Computed values

| crystal | system | theory | remark | BE(Si 2p3/2) relative to the Fermi edge with single-line experimental calibration [eV] |
|---|---|---|---|---|
| bare Rh(111) | Si atom (in C3H9Si; bonded to 3 C, and to Rh of the surface) of the adsorbed product of the step SiMe3(NMe2) → SiMe3* + NMe2*, coverage 1.01 per nm² | RPBE ΔSCF on r2SCAN+rVV10 geometries | its lab check passed, but had no case like this; the product may have lower forms | 99.10 |